crystal & symmetry & case & functional & remark & result \\
\hline
In3PSb2 & I-4m2 & +1.5% biaxial strain in the (001) plane & PET-MAD-S 1.6 (machine-learned potential) & without LO-TO splitting & highest Γ-point phonon frequency 268 cm^-1 \\
cubic tungsten trioxide & - & - & TPSS & doubtful: it includes the strain energy of another functional's geometry & relative total energy (P21/c phase taken as zero) 21.10 meV per atom \\
MnNiH4 & P4/mmm & - & vdW-DF2 & - & DOS near E_F (about ±0.4 eV) 0.304 states/eV per atom \\
CoIr7Ti4 & C2/m & - & r²SCAN & - & DOS near E_F (about ±0.4 eV) 1.180 states/eV per atom \\